Computed values

According to optB88-vdW//rev-vdW-DF2, Al(CH3)3 adsorbed on Mo(110) precovered with 4.5 N(CH3)2 per nm² (1.12 nm² cell) (remark: a rough estimate, and no saddle) has a molecular penetration barrier of the covering layer, gas-phase reference of 0.63 eV.

According to RPBE//r2SCAN+rVV10, the reaction O-H* + VCp2 → O-V(C5H5)* + CpH (first ligand exchange) on α-cristobalite SiO2(101) with 4.9 single Si-OH groups per nm² (surface supercell of 1.63 nm²) (remark: not checked against measurements) has an adsorption energy of the reactant before it reacts (negative values mean binding) of 0.30 eV and a reaction energy for the lowest-energy site found, between separated reactants and separated products of 0.77 eV.

According to rev-vdW-DF2, IrCl(CO)3 on Al/Ir-terminated IrAl(110) with 5.9 preadsorbed CH3 per nm² (A = 1.02 nm²) has a d_min(Ir–Al), adsorbate Ir to surface Al of 2.52 Å, a minimum Ir-Ir bond length between adsorbate and surface of 2.80 Å, a d_min(C–Ir), adsorbate C to surface Ir of 1.90 Å, a longest iridium-carbon bond length in the adsorbate of 2.30 Å, a longest carbon-oxygen bond length in the adsorbate of 1.19 Å and an Ir–Cl bond length in the adsorbate of 2.35 Å.

According to DFT (r2SCAN), the point defect Au_i in wurtzite indium mononitride has a distance between Au and its nearest neighbor N in the +1 charge state of 2.02 Å.